Calculated properties

cubic Br6 Na2 Ta1 (Fm-3m)
functional: LAK
theoretical band-gap energy: 0.00 eV

orthorhombic Cr3 Ni1 (Cmmm)
functional: DFT (PBEsol)
DOS within ~0.2 eV of EF: 0.961 states/eV per atom
mean Fermi velocity ⟨vF⟩: 3.203 10⁵ m/s
Voigt–Reuss–Hill shear modulus: 98.06 GPa
polycrystalline Young's modulus (Hill): 262.5 GPa
Poisson's ratio νH in the Hill approximation: 0.339
isotropic aggregate VP: 7.021 km s⁻¹

LaCu4Sn2 (I4/mcm), on the lattice of SrCu4Sn2
functional: DFT (PBEsol)
DOS within ~0.4 eV of EF: 0.299 states/eV per atom

HCoOCl (P63mc), spins parallel
functional: DFT (PBEsol)
remark: doubtful
a-axis length: 3.277 angstrom
lattice parameter c: 10.28 angstrom

Sc5Sb (Cmmm)
functional: MACE-MPA-0 (machine-learned potential)
remark: without LO-TO splitting
ω_max(Γ): 207 cm⁻¹

rutile niobium(IV) oxide
functional: vdW-DF-cx
remark: doubtful: it includes the strain energy of another functional's geometry
total-energy difference E − E_I41/a: 25.35 meV atom⁻¹

orthorhombic Ge11 Si1 (C222)
functional: GFN1-xTB (tight binding)
theoretical band-gap energy: 0.00 eV

monoclinic Se6 Ti1 V1 Zr1 (Cm)
functional: r2SCAN+D3(BJ)
a-axis length: 16.16 angstrom
cell length b: 3.578 angstrom
lattice parameter c: 7.573 angstrom
ρ: 5.278 g/cm³
average nearest-neighbor distance: 2.550 angstrom
β (conventional cell): 107.4 degrees